DFT results

| Crystal | Symmetry | Case | Theory | Result |
|---|---|---|---|---|
| BaPb2N2 | No. 164 | - | BEEF-vdW | minimum optical phonon frequency ω_min at the Γ point (imaginary modes negative) 40.77 1/cm |
| B5N3PAs | No. 44 | - | PET-OMat-S (machine-learned potential) | minimum optical phonon frequency ω_min at the Γ point (imaginary modes negative) 160.4 1/cm; mean κ_lat (T = 300 K) 60.82 W/mK; orientation-averaged phonon thermal conductivity at 300 K for isotopically pure material 63.50 W/mK |
| TlGeI3 | No. 148 | on the lattice of TlSnI3 | HISS | minimum optical phonon frequency ω_min at the Γ point (imaginary modes negative) 14.31 1/cm |
| NiAuCu2 | No. 160 | - | DFT (PBEsol) | minimum optical phonon frequency ω_min at the Γ point (imaginary modes negative) 64.37 1/cm |